Calculated properties

Compound	Space group	Method	Work function [eV]
cubic LiB6 (110) surface	Pm-3m	r2SCAN	4.8